{"compound": "ordered W₀.₅Mo₀.₅N", "space_group": "P3m1, trigonal", "method": "r2SCAN", "electronic DOS in a window of about ±0.4 eV centered on the Fermi energy [states/eV per atom]": 0.358}
{"compound": "ordered Hf₀.₅Zr₀.₅O₂", "system": "slab cut parallel to the (010) plane, thickness t ≈ 10 Å (ordered-cell indices), Se substitution at the outermost O sites", "method": "PBE", "average nearest-neighbor distance [Å]": 2.216, "height difference Δz between the highest and lowest atoms [Å]": 10.36, "substituent–host nearest-neighbor distance in the film [Å]": 2.841}
{"compound": "TiNb3C2N2", "space_group": "P-6m2", "method": "r2SCAN", "lowest zone-center optical phonon frequency (negative if imaginary) [cm^-1]": 106.7}
{"compound": "CdSiNSb", "space_group": "P3m1, trigonal", "system": "(11-20) facet, slab thickness = 9.8 Å", "method": "PBEsol", "remark": "doubtful: it includes the strain energy of another functional's geometry", "surface energy [J/m^2]": 0.39}